First-principles data

- rutile (TiO$_{2}$), pressurized to 7.5 GPa: DFT-LDA enthalpy difference with respect to the P21/c structure 58.74 meV atom⁻¹